Calculated properties

Compound	Space group	System	Functional	Remark	Result
monolayer graphene in vacuum	-	one impact of a neutral 25 eV Xe atom, incident along the normal, aimed at a point 0.1 Å from the highest C atom, on a line that passes 0.10 Å from C at the top and 1.36 Å from C at the top, slab at 0 K, at the moment of the greatest force on the projectile	RPBE on r²SCAN geometries	not checked against measurements; one trajectory, not a mean	potential energy (relative to the slab at rest and the projectile far away) 9.14 eV
bilayer of MoSiGeN4 (N-Ge-N-Mo-N-Si-N from the bottom) on MoSiGeN4 (N-Si-N-Mo-N-Ge-N from the bottom) in AbBcBbA BaAcAaB stacking	-	sites lettered from the bottom, anions in capitals	LDA	not checked against measurements	valence band maximum relative to the vacuum above -5.245 eV; conduction band minimum relative to the vacuum above -4.037 eV
reaction Ru(tmm)(CO)3* → Ru(CH2C(CH)CH2)(CO)3* + H* on Al/Ru-terminated RuAl(110)	-	tmm: trimethylenemethane	r²SCAN+rVV10//rev-vdW-DF2	the same calculation in rev-vdW-DF2 missed its lab check; a pose with a barely broken bond is lower; the slab's lower magnetic state isn't used	activation barrier from the adsorbed reactant 0.23 eV
RuO2	P42/mnm	F migration by the interstitial mechanism, in the fastest direction, along [001]	PBEsol + harmonic transition-state theory on rescaled r²SCAN geometries and vibrations	not checked against measurements; run without spin, though r2SCAN would give the crystal moments; one saddle of the network is mostly a move of host atoms, with an assumed prefactor; an unconverged hop may be higher; a lower path may have been missed; most of the impurity would be trapped at vacancies, so a measured diffusivity would be lower	log10 of the diffusivity in m²/s (100 °C) -8.8; log10 of the diffusivity in m²/s (400 °C) -8.2; log10 of the diffusivity in m²/s (800 °C) -7.9; activation energy of diffusion (Arrhenius slope at 400 °C) 0.10 eV; log10 of the diffusion prefactor D0 in m²/s (400 °C) -7.4
WI2(a) → WI(a) + I(a) on the W(110) facet	-	-	RPBE//rev-vdW-DF2	a bond is so stretched that an adsorbate may be little more than its pieces; the barrier may be too low, as DFT didn't follow the whole path	activation barrier from the adsorbed reactant 0.11 eV
zinc-blende AlAs	F-43m	vacancy of As, net spin 1 μB at charge +2 and 0 μB at charge +1	r2SCAN	one charge is never the lowest (negative U); this method missed its lab check	transition level above valence band (+2/+1) 0.00 eV; transition level below conduction band (+2/+1) 1.80 eV
glassy In2O3	-	reaction In-O + H2 → In-H + H-O of one molecule with one In-O bond, at one 2.24 Å bond picked as typical, with the attacked In bonded to 6 O, and the leaving O to 4 In at angles of 97°, 99° and 111° to the bond	PBE0-D3(BJ) on r²SCAN+rVV10 geometries	a learned potential made the glass	calculated gap of the cell at Γ (before the molecule comes) 2.84 eV; calculated gap of the cell at Γ (with the molecule beside it, before it reacts) 2.89 eV
gaseous Sn(SH)4	-	name: tetrakis(sulfanyl)tin	G0W0@ωB97X-D3(BJ)//ωB97X-D3(BJ)	-	binding energy of occupied level 1 (counted from the highest, with levels of like energy grouped) 10.0 eV
Ga vacancy with added H near the interface of amorphous HfO2 on amorphous InGaZnO4	-	1.0 Å into the amorphous InGaZnO4 from interface 1	HISS	one site in one model; shallow levels aren't counted; the defect moves or rebonds away from this site; includes a wider rearrangement of the stack; a broken-symmetry spin state; its depth differs with its charge	stable charge with the Fermi level at the VBM of amorphous InGaZnO4 4 e; stable charge with the Fermi level at the CBM of amorphous InGaZnO4 -2 e
silicon dangling bond back-bonded to three O atoms with an S atom added, near the interface of SiO2 on silicon(110)	-	4.3 Å into the amorphous SiO2 from interface 2	TASK	one site in one model; a lower structure may be missing; the same calculation in HSE06 missed its lab check	transition level above valence band of Si (0/-1) 0.12 eV
hydroxylated m-HfO2(-111) with 2.3 terminal and 2.3 bridging OH per nm²	-	reaction O-H* + SiBr4 → O-SiBr3* + HBr (first ligand exchange), 1.31 nm² cell	HSE06-D3(BJ)//r²SCAN+rVV10	-	calculated gap of the thin slab with its surface states (before the step) 5.93 eV; highest occupied level of the slab (before the step, relative to vacuum) -7.75 eV; lowest unoccupied level of the slab (before the step, relative to vacuum) -1.82 eV; calculated gap of the thin slab with its surface states (at the transition state) 4.53 eV
wurtzite aluminum nitride	P6_3mc, no. 186	C_N–Ti_Al pair, charge +1, spin 1/2, about C3v symmetry, nucleus: Al with 3 N at 1.87 to 1.89 Å and 1 C at 1.98 Å, 1.98 Å from the atom with the most spin, mean of 3 alike	PBEsol on HSE06 geometries	-	quadrupole coupling eQVzz/h of ²⁷Al 3.61 MHz; net spin on the atom (in its Voronoi cell) 0.008 electrons
gaseous Co(CO)(NO)(PH3)	-	name: carbonyl(nitrosyl)(phosphine)cobalt	G0W0@ωB97X-D3(BJ)//ωB97X-D3(BJ)	not checked against measurements; spin-contaminated	binding energy of occupied level 1 (counted from the highest, with levels of like energy grouped) 7.5 eV; binding energy of occupied level 2 (counted from the highest, with levels of like energy grouped) 7.7 eV; binding energy of occupied level 3 (counted from the highest, with levels of like energy grouped) 7.8 eV; binding energy of occupied level 4 (counted from the highest, with levels of like energy grouped) 8.1 eV; binding energy of occupied level 5 (counted from the highest, with levels of like energy grouped) 8.2 eV; binding energy of occupied level 6 (counted from the highest, with levels of like energy grouped) 8.5 eV
amorphous mixed oxide of indium, gallium and zinc in the atomic proportions 1:4:1	-	O atom (bonded to 2 Ga and 1 Zn; 2.85 Å from the defect) at an O vacancy (charge +2; the missing O was bonded to 2 Ga and 1 Zn; nearest metals Ga at 2.0 Å, Ga at 2.3 Å, Ga at 2.6 Å, Zn at 2.7 Å and In at 3.4 Å)	HSE06 on r²SCAN geometries	such values missed their lab check; a learned potential made the glass; includes a lasting rearrangement of the glass	quadrupole coupling C_Q of ¹⁷O 5.40 MHz
hydrolytic cleavage of the zinc–tellurium bond of the ZnTe model compound Zn(OH)(H2O)2-TeH by H3O⁺ in aqueous acid	-	3 further explicit waters, etchant at 1 mol/L, hydrolysis	r²SCAN-D4/SMD//B3LYP-D4	this method missed its lab check; the change with temperature is unreliable; the metal has fewer neighbors than in many solids, so may react far more easily than its film; the metal may hold too few waters; ωB97M-V's barriers on metals are below measured ones	log10 of the Eyring rate per bond in s⁻¹ (80 °C, 1 mol/L of etchant) 6.5; log10 of the Eyring rate per bond in s⁻¹ (160 °C, 1 mol/L of etchant) 7.8
α-quartz SiO2(0001), F coverage 9.7 nm⁻², following replacement of 2.1 O nm⁻² with 2 F per replaced O	-	removal of one surface atom as SiF4(g), 1.44 nm² cell	RPBE//r²SCAN+rVV10	not checked against measurements; an upper bound	removal energy (at the easiest site found, with any ligands taken from the surface) 0.66 eV
formerly bare ZrN(100) after exchanging 2.4 N per nm² for O at 2 O per N	-	removal of one surface atom as NO(g), 0.84 nm² cell	rev-vdW-DF2//r²SCAN+rVV10	not checked against measurements; a rebuilt layer, which a real surface needn't reach; an upper bound	removal energy (at the easiest site found, with any ligands taken from the surface) 8.01 eV
amorphous SiBCN containing 8 atomic percent hydrogen (modeled as Si28B24N54C8H10)	-	one Xe atom, at one cell's lowest site, centred 3 Å from the nearest atom of the undisturbed glass, closest contact Xe to H 3.03 Å	PBE0-D3(BJ) on r²SCAN+rVV10 geometries	not checked against measurements; the glass is a bond-switching model	solution energy (from the free gas, negative if bound) -0.34 eV
sinoite (disilicon dinitride oxide)	-	Ni diffusing interstitially, path: the lowest for long-range travel along one line, charge 0	DD-r²SCAN	a rival form or path lies close; not checked against measurements	lowest principal value of the saddle's elastic dipole less the ground state's orientation average (positive if it expands the crystal) 0.6 eV; middle principal value of the saddle's elastic dipole less the ground state's orientation average (positive if it expands the crystal) 2.6 eV; highest principal value of the saddle's elastic dipole less the ground state's orientation average (positive if it expands the crystal) 4.4 eV
an extra Rh atom in amorphous HfAl2O5	-	charge 0, mean over cells' lowest sites	r2SCAN	not checked against measurements; a learned potential made the glass; the glass settled further in some cells	solution energy (against bulk Rh) 2.62 eV; solution energy (against a free Rh atom) -2.79 eV
triclinic Ge4Se3S	P-1, no. 2	Ga_Ge, an ordered alloy, on the 2i site with 1 S + 2 Se neighbours at a mean 2.53 Å	r²SCAN+rVV10	-	unpaired electrons (charge +1) 0.0; unpaired electrons (charge 0) 1; unpaired electrons (charge -1) 0.0; local moment on the Ga atom (charge 0, in its PAW sphere) 0.21 μB
cubic cadmium telluride	-	Ru_i	DD-RSH-CAM	a lower state may be missing; this method missed its lab check on levels	emission width at 300 K (electron capture at charge +2) 0.27 eV
zinc blende gallium arsenide	F-43m, no. 216	Ga_As, net spin 0 μB at charge 0 and 1 μB at charge -1	r2SCAN	the spin is unsure; such barriers missed their lab check, and real ones can be far lower	classical capture barrier from the configuration-coordinate curves (electron capture at charge 0) 0.37 eV; Marcus capture barrier (electron capture at charge 0) 0.99 eV; Marcus capture barrier (hole capture at charge -1) 0.06 eV
h-BN	P63/mmc	Be on B's site next to Si on B's site, at the measured lattice, charge -1, spin 1/2, about C1 symmetry, nucleus: Be with 3 N at 1.54 to 1.58 Å, part of the defect, 2.51 Å from the atom with the most spin	r²SCAN on HSE06 geometries	this charge is never the stable one	isotropic ⁹Be hyperfine coupling a 0.37 MHz; axial ⁹Be hyperfine coupling b (A∥ = a + 2b) -0.42 MHz; quadrupole coupling eQVzz/h of ⁹Be 2.32 MHz; net spin on the atom (in its Voronoi cell) 0.003 electrons